Simulation summary

Calculations on TiCl₄ on bare beta-Ga₂O₃(010) (adsorbed as the whole molecule, 0.73 per square nanometre) with r²SCAN+rVV10 (remark: partly dissociated, with a bond stretched by over 18%; the surface is metastable, as it has a lower form; a bond of the surface opens) yield a shortest Cl-Ga bond length between adsorbate and surface of 2.25 Å, a shortest Ti-O bond length between adsorbate and surface of 1.93 Å and a largest Ti-Cl bond length change, adsorbed minus free molecule of 0.502 Å.